Computed values

Task: estimate the ωB97X-D3(BJ) result for gaseous SiCl3(iPr-amd)⁺ (doublet, cation of: trichloro(N,N'-diisopropylacetamidinato)silane).
Answer: highest Hirshfeld spin population on one Cl atom 0.01 and Hirshfeld spin population on the N,N'-diisopropylacetamidinato ligand 0.96